α-Al₂O₃ (space group R3̄c), sulfur substituting for oxygen (SO), +4 charge state, S relaxes to an interstitial-like position next to the vacated site by r²SCAN => displacement of S from the lattice site 1.27 Å